First-principles data

In-Ga-Zn oxide (amorphous, 1:1:4 metal atomic ratio), O atom (bonded to 4 Zn at 1.93 to 2.01 Å), melt-quench model no. 5, without defects by DFT-r2SCAN (remark: such values missed their lab check; a learned potential made the glass) => ¹⁷O C_Q 2.82 MHz, EFG tensor asymmetry 0.36
gaseous Si(OH)(OMe)3, name: hydroxytrimethoxysilane by binary-encounter-Bethe (BEB) theory on G0W0 levels//ωB97X-D3(BJ) (remark: not checked against measurements) => electron energy at the peak of the ionisation cross section 84 eV
hexagonal BN, substitutional oxygen on the nitrogen site complexed with hydrogen in an interstitial position, experimental lattice parameters, charge state +1, Cs symmetry by RPBE => H–B bond length at the defect (96-site supercell, single k-point) 1.297 angstrom, average O–B bond length (2 bonds of the defect O, 96-site supercell, single k-point) 1.466 angstrom
monoclinic HfO2 (space group P2_1/c, #14), substitutional nitrogen on the oxygen site complexed with substitutional niobium on the hafnium site, charge +1, spin 1/2, on the O site with 3 Hf at a mean 2.08 Å, about C1 symmetry, nucleus: O with 3 Hf at 2.17 to 2.27 Å and 1 Nb at 2.20 Å, 2.85 Å from the atom with the most spin by DFT-HSE06 (remark: this charge is never the stable one) => ¹⁷O A_iso -7.88 MHz, uniaxial hyperfine constant b of the oxygen-17 nucleus (A∥ = a + 2b) -3.87 MHz, quadrupolar coupling constant χ of oxygen-17 -1.70 MHz, asymmetry parameter of the electric-field-gradient (EFG) tensor 0.55, site spin magnetisation (Voronoi-cell integration) 0.022 electrons, net s-electron spin within the atom's projector augmented-wave sphere 0.001 electrons
In-Ga-Zn oxide (amorphous, 3:1:1 metal atomic ratio), O atom (bonded to 2 In and 2 Zn at 1.99 to 2.14 Å), melt-quench model no. 7, without defects by HSE06 on r²SCAN geometries (remark: such values missed their lab check; a learned potential made the glass; the sign means little, as η is near 1) => ¹⁷O C_Q -2.57 MHz
baddeleyite (ZrO2), substitutional calcium on the zirconium site complexed with substitutional titanium on the zirconium site, charge -1, spin 1/2, about C1 symmetry, nucleus: Ca with 7 O at 2.20 to 2.56 Å, part of the defect, 4.54 Å from the atom with the most spin by DFT-HSE06 (remark: this charge is never the stable one; the isotropic part lacks core polarization) => ⁴³Ca Fermi contact coupling -3.23 MHz, anisotropic ⁴³Ca hyperfine constant b (A∥ = a + 2b) -0.76 MHz
SiO2(101) (α-cristobalite, 4.9 single silanols/nm²), band of the rock of CH3 bonded to N (the higher in wavenumber of 2 such; one mode per cell) at the reacting site after the step O-HfCl3* + Me2NNH2 → O-HfCl2(NHNMe2)* + HCl (earlier: HfCl4 binds at O-H and loses Cl as HCl), 1.6 nm² supercell by DFT-PBEsol (remark: such values missed their lab check in r2SCAN+rVV10; the product may have lower forms) => harmonic frequency ω 1221 cm⁻¹
cubic Sc2O3, substitutional nitrogen on the oxygen site, total spin moment of 1 μB in the 0 charge state and 0 μB in the -1 charge state by r²SCAN + one-dimensional multiphonon theory with HSE06 coupling (remark: such values missed their lab check badly, and real capture can be far faster) => direct MPE electron capture cross section at 300 K (initial charge 0) 1.9e-22 cm²
amorphous Ga-Zn oxide (Ga:Zn = 1:5), Zn atom (bonded to 5 O at 1.99 to 2.25 Å), defect-free, quenched sample 3 by DFT-r2SCAN (remark: such values missed their lab check; a learned potential made the glass) => C_Q(⁶⁷Zn) 25.0 MHz, EFG tensor asymmetry 0.34
In-Ga-Zn oxide (amorphous, 2:1:1 metal atomic ratio), In atom (bonded to 5 O; 3.70 Å from the defect) at an O vacancy (charge +2; the missing O was bonded to 1 In and 2 Ga; nearest metals Ga at 1.7 Å, Ga at 2.2 Å, In at 2.3 Å, Zn at 3.1 Å and In at 3.3 Å) by DFT-r2SCAN (remark: such values missed their lab check, which had only other elements; a learned potential made the glass; includes a lasting rearrangement of the glass) => C_Q(¹¹⁵In) 124 MHz, EFG tensor asymmetry 0.36
W (space group Im-3m), step along [010] on the (100) surface, unreconstructed, one layer high, from the vicinal (501) surface with terraces 7.9 Å wide by DFT-PBEsol => decrease in step formation energy per step period upon structural relaxation 91 meV, broken-bond count per step-edge repeat length (terrace contribution subtracted, neighbour cut-off 3.28 Å) 1, unit cell length along the step edge 3.16 angstrom, h_step 1.58 angstrom
periclase (MgO), substitutional mercury on the magnesium site, total spin moment of 0 μB in the 0 charge state and 1 μB in the -1 charge state by HISS => mass-weighted structural difference ΔQ = (Σ m_i ΔR_i²)^½ between charge states 0 and -1 1.27 amu^½ Å, maximum displacement of any atom between the q = 0 and q = -1 geometries 0.10 angstrom